Calculated properties

Cs1 Pr1 S2 (space group No. 194) by r2SCAN+rVV10 -> mass density 4.48 g/cc, energy relative to competing phases -139 meV atom⁻¹
Ag6 Zn7 (space group No. 166) by r2SCAN meta-GGA -> mass density 9.16 g/cc, energy relative to competing phases -8 meV atom⁻¹, cohesion energy 2.17 eV atom⁻¹, DOS at the Fermi level 0.22 per eV per atom
In1 Sb2 Te4 (space group No. 166) by r2SCAN+rVV10 -> mass density 6.49 g/cc, energy relative to competing phases 37 meV atom⁻¹, cohesion energy 2.80 eV atom⁻¹, DOS at the Fermi level 0.45 per eV per atom
Hf1 Na3 Nb1 O12 Si3 (space group No. 9) by r2SCAN meta-GGA -> mass density 3.93 g/cc, energy relative to competing phases 28 meV atom⁻¹, cohesion energy 6.14 eV atom⁻¹